DFT results

With DFT (PBEsol), we obtain for V$_{9}$W (010) (No. 11) (slab thickness = 8.4 Å) a density of electronic states g(E) within roughly 0.2 eV on either side of the Fermi level of 1.430 states/eV per atom.